Calculated properties

According to r²SCAN+SOC, substitutional Ga on the In site in Ti2InN MAX phase (substitution level 1/8) has a DOS within ~0.4 eV of E_F of 0.493 states/eV per atom.

According to HSE06, substitutional Ca on the Zr site in WC-type zirconium monotelluride (12.5% Ca-doped) has a DOS within ~0.4 eV of E_F of 0.374 states/eV per atom.

According to r2SCAN, Cr4NiGaS8 [I-4m2, #119] (remark: doubtful: the run may have ended in a false, metastable or unconverged electronic or spin state) has a DOS within ~0.4 eV of E_F of 0.248 states/eV per atom and a spin polarization around the Fermi energy of -82.07 %.

At the r²SCAN+SOC level, substitutional In on the Sn site in Mg2CoSn [P63/mmc, #194] (substitution level 1/8) shows a DOS within ~0.4 eV of E_F of 0.665 states/eV per atom.

At the SOGGA11 level, La3Pt4Ge2Si2 [Immm, #71] shows a DOS within ~0.4 eV of E_F of 0.643 states/eV per atom.

According to rMS-RPBEl, substitutional Cd on the vanadium site (site 2 of 2) in V2TiMoS8 [Pmm2, #25] (substitution level 1/4) has a DOS within ~0.4 eV of E_F of 0.426 states/eV per atom, a spin polarization around the Fermi energy of 40.67 %, a total spin magnetic moment of the cell of 5.258 μB and a maximum atom-resolved spin moment of 1.012 μB.

According to HISS, substitutional Ir on the Ru site in Sc4RuPd3 [P4/mmm, #123] (substitution level 1/4) has a DOS within ~0.4 eV of E_F of 0.393 states/eV per atom.

At the PBEsol level, a neutral vacancy on the C sublattice in Hf2ZnC [R-3m, #166] (supercell size: 28 atoms) shows a DOS within ~0.4 eV of E_F of 0.464 states/eV per atom.

At the HSE06 level, a neutral vacancy on the Pd sublattice in PdAg5Sn2 [P3m1, #156] (supercell size: 32 atoms) shows a DOS within ~0.4 eV of E_F of 0.290 states/eV per atom.

At the rev-vdW-DF2 level, a neutral vacancy on the Al sublattice in lanthanum aluminum germanide (LaAlGe) [P-6m2, #187] (supercell size: 24 atoms) shows a DOS within ~0.4 eV of E_F of 0.411 states/eV per atom.

According to HSE06, neutral interstitial C in Y3Au2Ag3 [P31m, #157] (supercell size: 24 atoms) has a DOS within ~0.4 eV of E_F of 0.448 states/eV per atom.

According to PBEsol, the neutral Al self-interstitial in Sr2Zn7Al [P-4m2, #115] (supercell size: 30 atoms) (remark: doubtful: it relaxed to a cell whose proportions differ from the given one's by over 8%) has a DOS within ~0.4 eV of E_F of 0.438 states/eV per atom.

According to HSE06, In3Sn [P4/mmm, #123] (remark: doubtful) has a DOS within ~0.4 eV of E_F of 0.425 states/eV per atom.

According to PBEsol, substitutional W on the Ge site in Hf3Ge2 [P4/mbm, #127] (substitution level 1/12) has a DOS within ~0.4 eV of E_F of 0.648 states/eV per atom.

According to r2SCAN, B substituting for P in PdP3 [Im-3] (1 in 24) has a DOS within ~0.4 eV of E_F of 0.368 states/eV per atom.

At the r2SCAN level, TiWCo5RuAl4 [Pmmm] shows a DOS within ~0.4 eV of E_F of 0.329 states/eV per atom, a spin polarization around the Fermi energy of 55.07 %, a maximum atom-resolved spin moment of 0.961 μB and a ΔE_mix vs. Pmmm TiWRu6Al4 and Pmmm TiWCo6Al4 of 29.83 meV atom⁻¹.

According to PBEsol, Pd5Te [C2/m, #12] has a DOS within ~0.4 eV of E_F of 0.632 states/eV per atom, a G_H of 41.04 GPa, a polycrystalline Young's modulus (Hill) of 113.7 GPa, a Poisson's ratio (Voigt–Reuss–Hill average) of 0.386, an isotropic aggregate V_P of 4.359 km s⁻¹ and a v_t (polycrystal) of 1.881 km s⁻¹.

According to HISS, a neutral vacancy on the N sublattice in MgSc3N [Pm-3m, #221] (supercell size: 35 atoms) has a DOS within ~0.4 eV of E_F of 0.391 states/eV per atom.

At the r²SCAN+SOC level, Sc3Cu4Sn2 [P31m, #157] shows a DOS within ~0.4 eV of E_F of 0.546 states/eV per atom.

According to HSE06, substitutional Cd on the Sb site in Sn4SbAs2 [I-42m, #121] (substitution level 1/5) has a DOS within ~0.4 eV of E_F of 0.204 states/eV per atom.

According to PBEsol, substitutional Pt on the Rh site in Ba2RuRhGe2 [P-4m2, #115] (substitution level 1/4) has a DOS within ~0.4 eV of E_F of 0.598 states/eV per atom.

According to r2SCAN, B substituting for C in Ti2GaC [R3m] (1 in 7) has a DOS within ~0.4 eV of E_F of 0.410 states/eV per atom.

At the optB86b-vdW level, Sn3Ge4Si5 [P1, #1] shows a DOS within ~0.4 eV of E_F of 0.108 states/eV per atom.

At the r²SCAN+SOC level, a neutral vacancy on the Te sublattice (4-fold site) in Sc4AsTe4 [C2/m, #12] (supercell size: 27 atoms) shows a DOS within ~0.4 eV of E_F of 0.469 states/eV per atom.

At the PBEsol level, substitutional Al on the Nb site in L12 NbRu3 [Pm-3m, #221] (substitution level 1/8) shows a DOS within ~0.4 eV of E_F of 1.120 states/eV per atom.

According to r2SCAN, a neutral vacancy on the O sublattice (site 1 of 2) in Ba2LaFe3O9 [P-3m1, #164] (supercell size: 45 atoms) has a DOS within ~0.4 eV of E_F of 0.219 states/eV per atom, a spin polarization around the Fermi energy of -22.54 %, a total spin magnetic moment of the cell of 39.18 μB and a maximum atom-resolved spin moment of 3.677 μB.

According to PBEsol, substitutional Zn on the Al site (site 1 of 4) in SrLa3Al8 [P3m1, #156] (substitution level 1/24) has a DOS within ~0.4 eV of E_F of 0.597 states/eV per atom.

According to SCAN+rVV10, CoPtNi6 [P-6m2, #187] has a DOS within ~0.4 eV of E_F of 1.237 states/eV per atom, a spin polarization around the Fermi energy of -73.51 % and a maximum atom-resolved spin moment of 2.069 μB.

At the PBEsol level, substitutional In on the Ge site (site 2 of 3) in IrGe4 [P3121, #152] (substitution level 1/24) shows a DOS within ~0.4 eV of E_F of 0.272 states/eV per atom.

According to PBEsol, substitutional Se on the Cu site in La2Cu2O5 [Pbam, #55] (substitution level 1/8) has a DOS within ~0.4 eV of E_F of 0.196 states/eV per atom.

According to HSE12, TiNbO4 [Cm, #8] (remark: doubtful: the run may have ended in a false, metastable or unconverged electronic or spin state) has a DOS within ~0.4 eV of E_F of 0.249 states/eV per atom.

At the HSE06 level, a neutral Sr vacancy (20-fold site) in Sr3Ag2Ga7 [C2/m] (36-atom cell) shows a DOS within ~0.4 eV of E_F of 0.318 states/eV per atom.